Calculated properties

## trigonal Li2SnN2 (P-3m1, trigonal), (11-20) slab, 9.8 Å slab
r2SCAN results
surface energy: 1.6 J/m²